gas-phase dissociative ionization e⁻ + GeHEt2 → GeEt2⁺ + H + 2 e⁻ by CCSD(T)//ωB97X-D3(BJ) (remark: not checked against measurements) => thermochemical threshold energy at 0 K 10.02 eV
the gas-phase dissociative electron attachment e⁻ + YCl3(CO) → YCl3⁻ + CO by PBE0-D3(BJ)//ωB97X-D3(BJ) (remark: not checked against measurements) => thermochemical threshold energy at 0 K -0.92 eV